First-principles data

| crystal | symmetry | functional | minimum Bi–Se interatomic distance [angstrom] | minimum Ce–Se interatomic distance [angstrom] | minimum Cs–Se interatomic distance [angstrom] |
|---|---|---|---|---|---|
| monoclinic Bi2CeCs3Se6 | C2/m, no. 12 | r²SCAN+rVV10 | 2.97 | 2.99 | 3.56 |